Calculated properties

| Compound | Space group | Case | Theory | Result |
|---|---|---|---|---|
| YAG (YAG) | - | Ce_{Y} | HSE06 | shortest Ce–O separation, defect charge +1 2.28 Å; Ce dopant offset from the lattice site at q = +1 0.00 Å; shortest Ce–O separation, defect charge 0 2.38 Å; Ce dopant offset from the lattice site at q = 0 0.02 Å; shortest Ce–O separation, defect charge -1 2.41 Å; Ce dopant offset from the lattice site at q = -1 0.02 Å |
| tungsten(VI) oxide | P21/c | Ce_{W} | DD-RSH-CAM | shortest Ce–O separation, defect charge +2 2.05 Å; Ce dopant offset from the lattice site at q = +2 0.08 Å; shortest Ce–O separation, defect charge +1 2.05 Å; Ce dopant offset from the lattice site at q = +1 0.47 Å; shortest Ce–O separation, defect charge 0 2.04 Å; Ce dopant offset from the lattice site at q = 0 0.17 Å |